DFT results

With DFT-PBEsol, we obtain for the (010) CsInTe3 surface (#14) (19.9 Å thin film) a mean distance to the closest neighbouring atom of 2.995 angstrom, a vertical distance between the film's topmost and bottommost nuclei of 18.14 angstrom and a closest atom–atom distance of 2.767 angstrom.
With DFT-PBEsol, we obtain for the (100) HfTiN surface (#31) (7.8 Å thin film) a mean distance to the closest neighbouring atom of 2.046 angstrom, a vertical distance between the film's topmost and bottommost nuclei of 6.151 angstrom and a closest atom–atom distance of 1.925 angstrom.
Calculations on the (001) Cu2Ni3Sn2 surface (#12) (14.5 Å thin film) with DFT-PBE yield a mean distance to the closest neighbouring atom of 2.459 angstrom, a vertical distance between the film's topmost and bottommost nuclei of 12.94 angstrom and a closest atom–atom distance of 2.388 angstrom.
Calculations on the (100) MnVO4 surface (#65) (9.4 Å thin film) with DFT-PBEsol yield a mean distance to the closest neighbouring atom of 1.836 angstrom, a vertical distance between the film's topmost and bottommost nuclei of 8.792 angstrom and a closest atom–atom distance of 1.726 angstrom.
With DFT-PBEsol, we obtain for the (11-20) surface of InGa2Al2P5 (R3m) (3.9 Å film) a mean distance to the closest neighbouring atom of 2.312 angstrom, a vertical distance between the film's topmost and bottommost nuclei of 2.723 angstrom and a closest atom–atom distance of 2.279 angstrom.
With DFT-PBEsol, we obtain for a (110) film of SrS (about 8 Å thick, with Ca for the outermost Sr) a mean distance to the closest neighbouring atom of 2.774 angstrom, a vertical height h between the lowest and highest atoms of 6.139 angstrom and a d_NN between a substituted site and the rest of the film of 2.710 angstrom.
Calculations on the (11-20) Sn2CGe surface (#160) (5.8 Å thin film) with DFT (LDA) yield a mean distance to the closest neighbouring atom of 2.167 angstrom, a vertical distance between the film's topmost and bottommost nuclei of 4.978 angstrom and a closest atom–atom distance of 1.426 angstrom.
Calculations on the (110) RePtS2Te2 surface (#44) (5.1 Å thin film) with DFT-PBEsol yield a mean distance to the closest neighbouring atom of 2.396 angstrom, a vertical distance between the film's topmost and bottommost nuclei of 3.218 angstrom and a closest atom–atom distance of 2.258 angstrom.
With DFT-PBE, we obtain for the (10-11) surface of Cu2Al3 (P-3m1) (8.8 Å film) a mean distance to the closest neighbouring atom of 2.484 angstrom, a vertical distance between the film's topmost and bottommost nuclei of 7.244 angstrom and a closest atom–atom distance of 2.472 angstrom.
Calculations on a two-dimensional structure of ordered W0.5Mo0.5S2 (#8) (N = 2 layers) with r2SCAN+D3(BJ) yield a mean distance to the closest neighbouring atom of 2.401 angstrom, a vertical height h between the lowest and highest atoms of 9.316 angstrom and a mean layer spacing of 6.199 angstrom.
With DFT-PBEsol, we obtain for the (111) surface of PdTe2 (Pa-3) (7.6 Å film) a mean distance to the closest neighbouring atom of 2.635 angstrom, a vertical distance between the film's topmost and bottommost nuclei of 6.217 angstrom and a closest atom–atom distance of 2.600 angstrom.
Calculations on the (110) Li3Cl2I surface (#139) (5.5 Å thin film) with DFT-r2SCAN (remark: doubtful) yield a mean distance to the closest neighbouring atom of 2.499 angstrom and a closest atom–atom distance of 2.353 angstrom.
With DFT-PBEsol, we obtain for the (100) R-Nb2O5 surface (#12) (19.3 Å thin film) a mean distance to the closest neighbouring atom of 1.844 angstrom, a vertical distance between the film's topmost and bottommost nuclei of 17.34 angstrom and a closest atom–atom distance of 1.759 angstrom.
With DFT-PBEsol, we obtain for the (001) MoAl12 surface (#204) (3.8 Å thin film) a mean distance to the closest neighbouring atom of 2.668 angstrom, a vertical distance between the film's topmost and bottommost nuclei of 2.733 angstrom and a closest atom–atom distance of 2.649 angstrom.
Calculations on the (001) surface of PdAs2 (Pa-3) (11.9 Å film) with DFT (LDA) yield a mean distance to the closest neighbouring atom of 2.419 angstrom, a vertical distance between the film's topmost and bottommost nuclei of 9.957 angstrom and a closest atom–atom distance of 2.392 angstrom.
With DFT-PBE, we obtain for the (100) tetragonal WSi2 surface (9.7 Å thin film) a mean distance to the closest neighbouring atom of 2.574 angstrom, a vertical distance between the film's topmost and bottommost nuclei of 8.012 angstrom and a closest atom–atom distance of 2.529 angstrom.
Calculations on the (10-10) surface of In6AsP2Sb3 (P31m) (13.4 Å film) with DFT-PBE yield a mean distance to the closest neighbouring atom of 2.655 angstrom, a vertical distance between the film's topmost and bottommost nuclei of 12.28 angstrom and a closest atom–atom distance of 2.528 angstrom.
Calculations on the (010) surface of Ba2BiTaO6 (C2/m) (12.2 Å film) with DFT-r2SCAN yield a mean distance to the closest neighbouring atom of 2.128 angstrom, a vertical distance between the film's topmost and bottommost nuclei of 11.34 angstrom and a closest atom–atom distance of 1.850 angstrom.
Calculations on the (001) monazite-type SrCrO4 surface (10.3 Å thin film) with DFT-PBEsol (remark: doubtful) yield a mean distance to the closest neighbouring atom of 1.787 angstrom, a vertical distance between the film's topmost and bottommost nuclei of 9.980 angstrom and a closest atom–atom distance of 1.615 angstrom.
With DFT-PBE, we obtain for the (001) RhCu2 surface (#139) (21.8 Å thin film) a mean distance to the closest neighbouring atom of 2.583 angstrom, a vertical distance between the film's topmost and bottommost nuclei of 19.91 angstrom and a closest atom–atom distance of 2.551 angstrom.
Calculations on a two-dimensional structure of HfSeTe (#156) (N = 4 layers) with PBE+D3(BJ) yield a mean distance to the closest neighbouring atom of 2.736 angstrom, a vertical height h between the lowest and highest atoms of 22.53 angstrom and a mean layer spacing of 6.383 angstrom.
Calculations on the (10-10) surface of HfNi2Sb (P63/mmc) (7.2 Å film) with DFT-r2SCAN yield a mean distance to the closest neighbouring atom of 2.425 angstrom, a vertical distance between the film's topmost and bottommost nuclei of 5.551 angstrom and a closest atom–atom distance of 2.310 angstrom.
With DFT-PBE, we obtain for the (11-20) InAl2Sb3 surface (#156) (9.0 Å thin film) a mean distance to the closest neighbouring atom of 2.714 angstrom, a vertical distance between the film's topmost and bottommost nuclei of 7.748 angstrom and a closest atom–atom distance of 2.674 angstrom.
With DFT-PBEsol, we obtain for the (0001) Ag3Cd surface (#194) (4.7 Å thin film) a mean distance to the closest neighbouring atom of 2.880 angstrom, a vertical distance between the film's topmost and bottommost nuclei of 2.551 angstrom and a closest atom–atom distance of 2.873 angstrom.